First-principles data

S1 Sb1 Se1 Tl1 in R3m by GGA-PBE → heat of formation -0.3 eV per atom
NaCuS in Pnma by r2SCAN+rVV10 → calculated E_P at the smallest direct gap 1.11 eV